Compound	Case	Method	Remark	Result
Si(100)-(2×1), with one H on each dimer atom	etch step H2O2(g) → H2O (near the surface, with no covalent bond to it) + O (on its neighbour Si and the site's own Si), with the surface's Si-Si (the named bond) parted (the first reaction of H2O2 near the Si-Si back bond of (*Si)2SiF2; once the site has reacted with 1 HF), 1.18 nm² cell	rev-vdW-DF2//r2SCAN+rVV10	not checked against measurements	E_ads of the reactant prior to reaction (more negative = stronger binding) -0.28 eV; reaction energy relative to the separated reactants -5.22 eV
SiC (4H polytype, (0001) surface, each top Si singly H-terminated)	etch step (*C)3SiH + CF3(g) → (*C)3Si• + CHF3(g) (CF3• taking H), 0.98 nm² surface cell	rev-vdW-DF2//r2SCAN+rVV10	not checked against measurements; on the hexagonally stacked one of this polytype's two terraces	E_ads = E(surface + reactant) − E(surface) − E(reactant) -0.16 eV; ΣE(isolated products) − ΣE(isolated reactants) -0.76 eV; ΔE (separated reactants → adsorbed products) -0.92 eV; desorption energy of the gas-phase product 0.15 eV
OH-terminated α-cristobalite SiO2(101), 4.9 single SiOH/nm²	reaction O-MoOCl3* + H2O → O-MoOCl2(OH)* + HCl (co-reactant's ligand exchange; following O-H* + MoOCl4 → O-MoOCl3* + HCl; the grafted Mo is bonded to one O of the surface), 1.63 nm² surface cell	ωB97M-V//r2SCAN+rVV10 with a CCSD(T) cluster correction	not checked against measurements	adsorption energy before reaction, E(adsorbed) − E(separated) -0.90 eV; energy change on going from the separated reactants to the separated products 0.32 eV; ΔE_rxn from the separated reactants to the adsorbed products, prior to desorption -0.13 eV; desorption energy of the gaseous product 0.45 eV
(0001) surface of β-Si3N4 with 6.0 NH2 nm⁻² and 6.0 NH nm⁻²	etch step (*N)SiF3 + HCOOH(g) → *NH + SiF3(OCHO)(g) (HCOOH breaking the last Si-N back bond; once the site has reacted with 2 HF), 1.50 nm² surface cell	HSE06-D3(BJ)//r2SCAN+rVV10	not checked against measurements	E_ads of the reactant prior to reaction (more negative = stronger binding) -0.70 eV; energy change of reaction, separated reactants to products after desorption 0.00 eV; ΔE_rxn (separated reactants → adsorbed products, before desorption) -0.64 eV; product desorption energy 0.64 eV
hydroxylated α-Al2O3(0001) with 15.3 bridging OH/nm²	reaction O-H* + Si2H6 → O-SiH3* + SiH4 (first ligand exchange), 1.37 nm² surface cell	ωB97M-V//r2SCAN+rVV10	not checked against measurements	adsorption energy before reaction, E(adsorbed) − E(separated) -0.43 eV; energy change on going from the separated reactants to the separated products 0.54 eV; best-site reaction energy including product desorption, from separated reactants to separated products (best of the sites found) -1.24 eV; ΔE_rxn from the separated reactants to the adsorbed products, prior to desorption 0.17 eV; desorption energy of the gaseous product 0.37 eV
Cl-covered Si(001)-2×1	reaction AsH3(g) + Cl* → AsH2* + HCl(g) (exchange with a surface group; the two bonds swap partners) at a surface Ge atom next to Si, 2.36 nm² cell	r2SCAN+rVV10	not checked against measurements	E(pre-reaction complex) − E(surface) − E(gas-phase reactant) -0.15 eV; final-state energy with the by-product desorbed, referenced to the isolated reactants -0.02 eV; energy of the adsorbed products relative to the separated reactants, prior to desorption 0.15 eV
hydroxylated monoclinic HfO2(001), with 7.6 bridging OH per nm²	reaction O-H* + GaMe3 → O-GaMe2* + CH4 (first ligand exchange), 1.06 nm² supercell	rev-vdW-DF2//r2SCAN+rVV10	not checked against measurements	E(pre-reaction complex) − E(surface) − E(gas-phase reactant) -0.93 eV; final-state energy with the by-product desorbed, referenced to the isolated reactants -1.13 eV; final-state energy with the by-product desorbed, referenced to the isolated reactants (best site found) -1.92 eV; energy of the adsorbed products relative to the separated reactants, prior to desorption -1.29 eV; desorption energy of the gas-phase product 0.16 eV
hydroxylated hexagonal La2O3(0001) at a coverage of 10.0 OH per nm²	reaction O-Hf(NEtMe)3* + H2O → O-Hf(NEtMe)2(OH)* + HNEtMe (co-reactant's ligand exchange; following O-H* + Hf(NEtMe)4 → O-Hf(NEtMe)3* + HNEtMe; the grafted Hf is bonded to one O and one OH of the surface), 1.20 nm² surface cell	r2SCAN+rVV10	not checked against measurements	adsorption energy before reaction, E(adsorbed) − E(separated) -0.86 eV; energy change on going from the separated reactants to the separated products -0.61 eV; ΔE_rxn from the separated reactants to the adsorbed products, prior to desorption -1.25 eV; desorption energy of the gaseous product 0.63 eV
hydroxylated monoclinic ZrO2(-111), with 4.5 bridging OH per nm²	reaction O-Hf(NMe2)3* + H2O → O-Hf(NMe2)2(OH)* + HNMe2 (co-reactant's ligand exchange; following O-H* + Hf(NMe2)4 → O-Hf(NMe2)3* + HNMe2; the grafted Hf is bonded to two O of the surface), 1.33 nm² cell	rev-vdW-DF2//r2SCAN+rVV10	not checked against measurements	adsorption energy before reaction, E(adsorbed) − E(separated) -1.11 eV; energy change on going from the separated reactants to the separated products -0.67 eV; best-site reaction energy including product desorption, from separated reactants to separated products (best of the sites found) -0.81 eV; ΔE_rxn from the separated reactants to the adsorbed products, prior to desorption -0.81 eV; desorption energy of the gaseous product 0.13 eV
F-terminated Ge(100)-(2×1) (one F per dimer atom)	etch step (*Ge)2(*GeF)GeF + HF(g) → (*Ge)(*GeF)GeF2 + *GeH (HF breaking the Ge-Ge back bond), 1.28 nm² surface cell	HSE06-D3(BJ)//r2SCAN+rVV10 with a ωB97M-V cluster correction	not checked against measurements	E_ads = E(surface + reactant) − E(surface) − E(reactant) -0.50 eV; product energy relative to the separated reactants 0.23 eV
hydroxylated anatase TiO2(001), OH_t density = 4.7 nm⁻² (t = terminal)	reaction OH* + CF3COOH → O2CCF3* + H2O (surface group's replacement), 1.28 nm² surface cell	ωB97M-V//r2SCAN+rVV10	not checked against measurements	adsorption energy before reaction, E(adsorbed) − E(separated) -0.85 eV; energy change on going from the separated reactants to the separated products -0.12 eV; best-site reaction energy including product desorption, from separated reactants to separated products (best of the sites found) -0.14 eV; ΔE_rxn from the separated reactants to the adsorbed products, prior to desorption -0.81 eV; desorption energy of the gaseous product 0.70 eV